First-principles data

ruthenium (0001) bearing a complete H adlayer in the fcc positions, Al atom (in a molecule with no bond to the surface; bonded to O and 2 C) of intact adsorbed AlMe2(OiPr), adsorbed at an areal density of 0.99/nm²
functional: PBEsol ΔSCF on r2SCAN+rVV10 geometries
remark: not checked against measurements; at best metastable, as a reacted form is lower; a charge-transfer final state, so the main line may lie higher
core-level Al 2p3/2 binding-energy shift (relative to Al bonded to O and 2 C in gaseous AlMe2(OiPr), after adding the adsorbate-free surface's work function): -1.55 eV